SiO₂(101) (α-cristobalite, single SiOH: 4.9 nm⁻²), surface O atom (bonded to H and Si, and to Hf of the adsorbate; level with the adsorbate-free surface's top heavy atom) beside the adsorbed product of the step O-HfBr3* + H2O → O-HfBr2(OH)* + HBr (earlier: HfBr4 binds at O-H and loses Br as HBr), at a coverage of 0.61/nm² by r2SCAN+rVV10 (remark: the product may have lower forms) => d(O–H) 0.96 Å, d(O–Si) 1.65 Å, d(O–Hf_ads) 2.45 Å
amorphous Al2O3 with 7.2 F per nm², O atom (bonded to H and C, and to Al of the surface) of intact adsorbed EtOH, coverage 0.90 per nm² by r2SCAN+rVV10 (remark: one small patch, and a learned potential made the glass; the surface is metastable, as it has a lower form) => d(O–H) 0.96 Å, d(O–C) 1.48 Å, oxygen–aluminum bond distance to the surface 1.91 Å, height h above the top non-H atom of the adsorbate-free slab 0.1 Å